First-principles data

At the r2SCAN ΔSCF on r2SCAN+rVV10 geometries level, a Si atom (in C3H9Si; bonded to 3 C, and to As of the surface) of the adsorbed product of the step SiMe3(NMe2) → SiMe3* + NMe2* on bare GaAs(110) (coverage 0.74 per nm²) (remark: not checked against measurements; the product may have lower forms) shows a chemical shift of the silicon 2p3/2 binding energy relative to Si with one N and 3 C neighbours in N,N-dimethyltrimethylsilylamine vapour of -0.67 eV, an initial-state part of the Si 2p3/2 shift (relative to Si bonded to N and 3 C in gaseous SiMe3(NMe2)) of 1.31 eV and a final-state (screening) part of the Si 2p3/2 shift (relative to Si bonded to N and 3 C in gaseous SiMe3(NMe2)) of -1.98 eV. According to transition-state theory on HSE06-D3(BJ)//r2SCAN+rVV10, the reaction N-H* + SiH2I2 → N-SiH2I* + HI on a-Si$_3$N$_4$ surface bearing 4.3 NH$_2$ groups and 4.3 NH groups per nm² (A = 1.16 nm², P = 10 Pa) (remark: r2SCAN+rVV10 missed its lab check on sticking probabilities; its edge-sharing tetrahedra may be unusually reactive; one patch of a glass that a learned potential made; the adsorbed by-product has given its proton to another atom; the slab has a lower form) has a log10 of the rate constant of the reverse reaction in s⁻¹ at 250 °C of 2.7. At the r2SCAN+rVV10 level, the reaction HfI4 → HfI3* + I* at a full inhibitor layer of acetylacetone (enol) (bound by Hacac → C5H7O2* + ½ H2; 2.5 per nm²), less one molecule per cell, on bare ruthenium(0001) (supercell area of 1.57 nm²) (remark: not checked against measurements; from a constrained structure, not a true saddle; the inhibitors move aside, over an unknown barrier) shows a ΔE$_{TS}$ (vs. separated reactants) of -3.90 eV and an inhibitor-induced shift in transition-state energy (inhibited minus uninhibited surface, each at its best site) of 1.67 eV. At the ωB97M-V//PBE0-D3(BJ) level, the gas-phase reaction MoCpEt(CO)3 + NH3 → MoEt(NH2)(CO)3 + CpH (remark: not checked against measurements; the saddle lies below the separated products; the barrier from the reactants' complex may be much higher) shows a ΔH‡ (298 K), one step, relative to separated reactants of 193.6 kJ/mol, a ΔG^‡ at 298 K, 1 bar for one step, referenced to isolated reactants of 238 kJ/mol, a ΔG^‡ at 500 K, 1 bar for one step, referenced to isolated reactants of 269 kJ/mol and a ΔG^‡ at 700 K, 1 bar for one step, referenced to isolated reactants of 299 kJ/mol. At the HISS level, Au on the Si site (AuSi) in α-quartz silica (total magnetic moment 2 μB for q = +1 and 1 μB for q = 0) shows a mass-weighted displacement ΔQ between charge states +1 and 0 of 2.72 amu^½ Å and a maximum atomic displacement between charge states +1 and 0 of 0.27 Å. At the r2SCAN on rescaled PBEsol geometries level, a free-standing 0.78 nm diameter [100] nanowire of CoAl (space group Pm-3m) (12 atoms per repeat, as Al6Co6) shows a DOS at E$_F$ of 0.569 states/(eV atom). At the r2SCAN + T-matrix and Boltzmann transport level, Sb on the Zr site (SbZr) in monoclinic zirconium dioxide (space group P2$_1$/c) (defects of charge +1 at 1×10²⁰ cm⁻³, no scattering by free electrons or holes, mean over crystal directions) (remark: this method missed its lab check on dopants that give free carriers; the defect's scattering is probably a little low; the host's anharmonic force constants fit less well than usual) shows a lattice thermal conductivity at 300 K with defect scattering from force-constant changes only of 8.93 W m⁻¹ K⁻¹. At the RPBE//rev-vdW-DF2 level, the surface reaction Ta(NH$_3$)I(a) → Ta(NH$_2$)I(a) + H(a) on the N termination of ε-TaN(10-11) (remark: this method puts whole depositions too far uphill) shows an energy change of the surface reaction, each species adsorbed on its own of -1.39 eV. According to PBEsol ΔSCF on r2SCAN+rVV10 geometries, a surface W atom (bonded to 10 W, and to C of the adsorbate; level with the adsorbate-free surface's top heavy atom) beside intact adsorbed HCOOH on clean (110) surface of tungsten (areal coverage of 0.88 per square nanometer) (remark: its lab check passed, but had no case like this) has a W 4f7/2 binding energy (referenced to the Fermi level, calibrated to one measured line) of 31.09 eV and a W 4f7/2 core-level shift with respect to the substrate line of -0.30 eV. According to PBEsol on r2SCAN geometries, the I$_2$ stacking fault on (0001) in hexagonal indium arsenide (space group P6$_3$mc) has a planar fault energy of -32.0 mJ/m². According to r2SCAN+rVV10//rev-vdW-DF2, adsorbed CH$_3$N(CH)CHCHN(CH$_2$)CH$_2$ on the Ni-terminated (100) surface of δ-Ni$_2$Si (axis convention b < a < c) (remark: the same calculation in rev-vdW-DF2 missed its lab check) has an E$_f$ [CH$_4$(g)/NH$_3$(g)/H$_2$(g) reference] of 7.46 eV. At the rev-vdW-DF2 level, H$_2$* dissociation to 2 H* on Mo(110) pre-covered with 10.7 H atoms/nm² (A = 1.12 nm²) (remark: not checked against measurements; it may split as it lands) shows an energy change of the surface reaction, each species adsorbed on its own of -1.10 eV. According to r2SCAN+rVV10, the removal of one surface atom as Ni(g) on I-covered NiAl(110) at a coverage of 13.0 I atoms/nm², starting from the clean surface (cell area 0.92 nm²) (remark: not checked against measurements; a rebuilt layer, which a real surface needn't reach; an upper bound) has a lowest removal energy found among the sites, with any ligands supplied by the surface of 3.72 eV. According to RPBE//r2SCAN+rVV10, the reaction Al* + 3 F* + 2 PMe3(g) → Al vacancy + AlF3(PMe3)2(g) at a top Al atom (originally bonded to 5 F) on amorphous AlF3 (1.39 nm² cell) (remark: not checked against measurements; one site of one small amorphous model) has an overall reaction energy, normalized per atom removed of 0.82 eV. According to r2SCAN+rVV10, a top Sc atom (originally bonded to 5 F) carrying 1 Me2amd (the surface has 1 F fewer; Me2amd = N,N'-dimethylacetamidinate) on five-coordinate site of ScF$_3$(100) (cell area 1.62 nm²) has a Bader charge q of the scandium atom of 2.25 e, a combined Bader charge of the ligands of -0.54 e, an outward displacement Δz of the scandium atom of 0.09 Å, a smallest bond length linking the scandium atom to the surface of 2.03 Å and a number of bonds still linking the Sc atom to the surface of 5. According to r2SCAN ΔSCF, O on the P site neighboring an In vacancy (OP–VIn) in cubic indium phosphide (space group F-43m) (charge -2, atom: P with 3 In at 2.52 to 2.53 Å, 2.2 Å from the defect) (remark: such values missed their lab check, which had only other elements; one k-point can split like atoms by about 0.3 eV) has a P 2p BE shift vs. pristine crystal of -1.03 eV, a P 2p BE shift due to initial-state effects, relative to the perfect lattice of -1.01 eV and a screening contribution to the P 2p binding-energy shift with respect to the pristine crystal of -0.02 eV.